Calculated properties

1. cubic TaRu7 (Fm-3m): GGA-PBEsol density of states within about 0.2 eV of the Fermi level 0.959 states/eV per atom
2. AgF2 (Cmce): TM density of states within about 0.2 eV of the Fermi level 0.571 states/eV per atom
3. WNi5Al4 (P4/mmm), on the lattice of WIr5Al4: HSEsol density of states within about 0.2 eV of the Fermi level 0.453 states/eV per atom
4. tetragonal Ag2Rh5 (I4/mmm): r²SCAN density of states within about 0.2 eV of the Fermi level 1.117 states/eV per atom